Simulation summary

| Compound | Space group | System | Theory | Remark | Surface energy per unit area [J/m²] |
|---|---|---|---|---|---|
| CsKMnH6(110) slab | F-43m | 9.0 Å film | PBEsol | - | 0.2 |
| LiAsSe2(110) slab | C2/m | 5.4 Å film | MACE-MPA-0 (machine-learned potential) | - | 0.1 |
| LaAlH6(11-20) slab | R-3m | 9.7 Å film | r²SCAN | doubtful: it includes the strain energy of another functional's geometry | 0.5 |
| rutile-type iridium dioxide(001) slab | - | 8.0 Å film | PBE | - | 2.5 |
| tellurium-I(0001) slab | - | 9.9 Å film | PET-OMat-S (machine-learned potential) | - | 0.3 |
| ilmenite cadmium titanium oxide(10-11) slab | - | 17.3 Å film | PET-OMat-S (machine-learned potential) | - | 0.9 |
| SnSiO4(110) slab | I41/amd | 11.6 Å film | PET-OMAD-S (machine-learned potential) | - | 1.2 |
| rutile GeO2 | P42/mnm | (100) surface, 11.1 Å film | revPBE+D3(BJ) | doubtful: it includes the strain energy of another functional's geometry | 1.3 |